Crystal	Symmetry	System	Functional	Remark	Result
subsurface interstitial B under the Nb(110) surface	-	1.6 B atoms/nm², most stable site 2.15 to 4.3 Å deep	BEEF-vdW on rescaled rev-vdW-DF2 geometries	the same calculation in rev-vdW-DF2 missed its lab check on pure metals	absorption energy of B relative to BH3(g) − 3/2 H2(g) (negative = exothermic) -0.77 eV; ΔE vs. B(ads) -0.08 eV
reaction Cu(hfac)(cod)* → Cu(cyclo[CCH2CH2CHCHCH2CH2CH])(hfac)* + H* on Al-terminated θ-CuAl2(001) precovered with 1.6 hfac per nm²	-	1.83 nm² cell, cod: 1,5-cyclooctadiene, hfac: hexafluoroacetylacetonate	harmonic transition-state theory on rev-vdW-DF2	this method missed its lab check on clean surfaces' barriers; the surface itself rearranges; the layer rearranges into a higher form than its reference, and a lower one may exist; an adsorbed state may be short-lived; it may split as it lands; the barrier may be far too high, as the path may not begin at the reactant's lowest pose; may be too fast, as any rise to the separated fragments isn't counted	lg(k_fwd/s⁻¹) at 200 °C -3.8; lg(k_fwd/s⁻¹) at 300 °C -1.0; lg(k_fwd/s⁻¹) at 400 °C 1.0
Nb_4 on unpassivated Ge(100) p(2×2) (buckled-dimer reconstruction)	-	lowest flat-lying form	r²SCAN+rVV10	an atom lies within the surface; the flat form isn't level	shortest Nb-Nb bond length in the cluster 2.62 Å; shortest bond length to surface Ge 2.60 Å; qB(cluster) 2.60 e; cluster net spin magnetic moment from Hirshfeld analysis 0.0 μB; cluster/support interaction energy with the isolated cluster kept at its adsorbed geometry (positive for attraction) 13.02 eV
In-Ga-Zn oxide (amorphous, 1:3:6 metal atomic ratio)	-	Ga atom (neighbours O at 1.87, 1.89, 1.93, 1.99 and 2.01 Å; nearest metal Zn at 2.80 Å; 3.84 Å from the defect) at an O vacancy holding one H (charge 0; as H on metal; the missing O was bonded to 2 Ga and 1 Zn; nearest metals Ga at 1.7 Å, Zn at 2.0 Å, Ga at 2.3 Å, Zn at 3.2 Å and Ga at 3.3 Å)	HSE06 on r²SCAN geometries	a learned potential made the glass; this form is never the stable one in HSE06	s-orbital spin population in the atom's PAW sphere 0.004 electrons; p-orbital spin population in the atom's PAW sphere 0.004 electrons; local d spin magnetization in the PAW sphere 0.001 electrons
BiSbTe3	P2/m	Li on Sb's site, an ordered alloy, with the pure elements as reservoirs	r²SCAN+rVV10 with HSE06 band edges	an unsure finite-size correction; not checked against measurements	formation energy with the Fermi level at midgap -1.40 eV; most stable charge state with the Fermi level at midgap -2 e
(V_O + F) near the interface of monolayer WS2 with an overlying amorphous HfO2 film	-	1.1 Å into the amorphous HfO2 from interface 1	HSE06+D3(BJ)	one site in one model; the defect moves or rebonds away from this site; a lower structure may be missing; not checked against measurements	Eb (>0 bound, free F atom reference) with EF at the VBM of ML WS2 3.64 eV; F binding energy vs. the free atom, positive when bound, EF at the 1L-WS2 mid-gap 4.68 eV; F binding energy vs. the free atom, positive when bound, EF at the 1L-WS2 CBM 5.71 eV
a bilayer of α-In2Se3-type Al2Te3 (fourfold side down) in AbBcA CaAbC stacking	-	sites lettered from the bottom, anions in capitals	rev-vdW-DF2	not checked against measurements; rough, as the gap is nearly or fully closed	electrostatic potential jump from the vacuum below to the vacuum above -2068.4 mV; rigid-layer shear (C) mode frequency 11.3 1/cm; ω_LBM (rigid layers) 21.4 1/cm
anatase TiO2	I41/amd	Cr at the Ti position, charge +1, spin 1/2, about Cs symmetry, nucleus: O with 1 Cr at 1.78 Å and 2 Ti at 2.02 to 2.03 Å, 1.78 Å from the atom with the most spin	r²SCAN on HSE06 geometries	in a test radical the isotropic part was over 25% off the all-electron value	¹⁷O A_iso 3.31 MHz; uniaxial hyperfine constant b of the oxygen-17 nucleus (A∥ = a + 2b) -7.03 MHz
Ir(111) precovered with 0.25 ML O at fcc hollow sites in a (2×2) arrangement, plus 23.6 adsorbed F per nm²	-	reaction HF(g) → F(surface) + 1/2 H2(g), 1.02 nm² cell	rev-vdW-DF2//r²SCAN+rVV10	r2SCAN+rVV10 missed its lab check; a rebuilt layer, which a real surface needn't reach	mean energy of reaction for building up this coverage from zero 0.79 eV
diamond cubic Si	Fd-3m	Al-Zn pair (Al_Si–Zn_Si), in its lowest form at each charge	r²SCAN	-	charge-state -1 relaxation volume, Fermi level pinned to the valence band edge 6.8 Å3; relaxation volume in charge state -1 with the Fermi level at the conduction band minimum 9.7 Å3; strain derivative of the defect formation energy, dE_f/dε, for biaxial tension in the (001) plane, q = -1, EF at the VBM -52 meV/%; strain sensitivity of the defect formation energy under [110] uniaxial tensile stress, signed minimum over orientations (q = -1, Fermi level at VBM) -76 meV/%; max ∂E_form/∂ε for [110] uniaxial stress, tension positive, maximum taken over orientations, charge state q = -1, εF = VBM 27 meV/%
gallium zinc oxide (amorphous, 2 Ga per 1 Zn)	-	O atom (bonded to 2 Ga and 1 Zn; 2.82 Å from the defect) at an O vacancy holding one H (charge +1; as H on metal; the missing O was bonded to 2 Ga and 1 Zn; nearest metals Zn at 1.9 Å, Ga at 2.0 Å, Ga at 2.5 Å, Ga at 3.1 Å and Ga at 3.2 Å)	r²SCAN	such values missed their lab check; a learned potential made the glass	oxygen-17 quadrupolar coupling C_Q 5.61 MHz; quadrupolar asymmetry parameter ηQ 0.38
clean (110) surface of GaAs	-	surface Ga atom (bonded to 3 As, and to O of the adsorbate; 0.5 Å below the adsorbate-free surface's top heavy atom) beside intact adsorbed H2O2, coverage 0.74 per nm²	r²SCAN ΔSCF on r²SCAN+rVV10 geometries	its lab check passed, but had no case like this; at best metastable, as a reacted form is lower	ΔEB(Ga 2p3/2) relative to the substrate line 0.21 eV; initial-state component of the Ga 2p3/2 binding energy shift with respect to the substrate line -0.13 eV; Ga 2p3/2 XPS shift due to final-state effects, measured from the substrate's own peak 0.34 eV